DFT results

## CoNiB2 (space group Amm2, no. 38)
DFT (r2SCAN) results
interband contribution to ε2 at 0.5 eV: 69
interband contribution to ε2 at 0.75 eV: 37
interband contribution to ε2 at 1 eV: 22
interband contribution to ε2 at 1.25 eV: 20
interband contribution to ε2 at 1.5 eV: 23
interband contribution to ε2 at 2 eV: 24

## PbPdF5 (space group C2/c)
DFT (r2SCAN) results
density of states effective mass for electrons: 5.9 m_0
effective DOS Nc (T = 300 K): 3.6e+20 cm^-3
energy offset of the next same-spin conduction band: 0.21 eV
effective mass of holes: 0.91 m_0
valence-band density-of-states effective mass: 8.0 m_0
valence band effective density of states Nv at 300 K: 5.7e+20 cm^-3